Calculated properties

Calculations on B at the O position (BO) in cubic yttrium oxide with DD-RSH-CAM (remark: a charge may not be stable; the carriers may be the host's own; the host's gap may be too wide) yield a (−/2−) defect level above the top of the valence band of 6.45 eV, a (−/2−) defect level below the bottom of the conduction band of 0.63 eV, a (2−/3−) defect level above the top of the valence band of 6.47 eV and a (2−/3−) defect level below the bottom of the conduction band of 0.61 eV.
With HSE06, we obtain for Ti_W with adjacent adsorbed H in monolayer 2H-WS2 without substrate (remark: the same atoms are lower as another defect; such values missed their lab check) a (0/−) defect level above the top of the valence band of 0.87 eV, a (0/−) defect level below the bottom of the conduction band of 1.50 eV and a vacuum-aligned ε(0/-1) of -5.25 eV.
Calculations on vanadium at the Si position in beta-silicon nitride (total magnetization (μB): 0 for q = +1, 1 for q = 0) with HSE06 yield a (+/0) defect level above the top of the valence band of 1.13 eV and a (+/0) defect level below the bottom of the conduction band of 4.63 eV.
Calculations on interstitial W in alpha-Al2O3 [R-3c] with HSE06 (remark: a lower state may be missing; spin-orbit coupling matters here, and is left out; less sure for a partly filled d or f shell; an unsure finite-size correction; the host's gap may be too narrow; the guest may have taken a host atom's site; this method missed its lab check) yield a (6+/5+) defect level above the top of the valence band of 1.11 eV and a (6+/5+) defect level below the bottom of the conduction band of 7.00 eV.
With DD-r²SCAN, we obtain for a pair made of N at a substitutional site and Zn at a substitutional site (NSi–ZnSi) in silicon (lowest-energy structure taken separately for each charge) a (0/−) defect level above the top of the valence band of 0.23 eV, a pressure dependence of the (0/-1) level above E_V, d(E_T − E_V)/dP of 16 meV/GPa and a pressure derivative of the (0/-1) level depth below the conduction-band minimum of -33 meV/GPa.
With HSE06, we obtain for a pair made of S at the O position and a missing O atom (SO–VO) in quartz (silica) [P3_221] (μ_tot(q = -1) = 1 μB, μ_tot(q = -2) = 0 μB, q = -1 in a metastable atomic configuration) (remark: the same atoms are lower as another defect; it has rearranged away from the named sites) a (−/2−) defect level above the top of the valence band of 6.87 eV and a (−/2−) defect level below the bottom of the conduction band of 0.95 eV.
Calculations on Zn on Sr's site in cubic SrTiO3 [Pm-3m] with HSE06 (remark: the carriers may be the host's own; a charge may not be stable; the host's gap is unsure) yield a (2+/0) defect level above the top of the valence band of 0.82 eV and a (2+/0) defect level below the bottom of the conduction band of 2.51 eV.
Calculations on a pair made of Li at the Zn position and W at the In position (LiZn–WIn) in IGZO [P2/m] (cations ordered, energetically most favourable configuration at each charge) with r2SCAN (remark: one charge would lose its carrier to a band; not checked against measurements) yield a (+/0) defect level above the top of the valence band of 2.14 eV, a pressure dependence of the (+1/0) level above E_V, d(E_T − E_V)/dP of -15 meV/GPa and a pressure derivative of the (+1/0) level depth below the conduction-band minimum of 35 meV/GPa.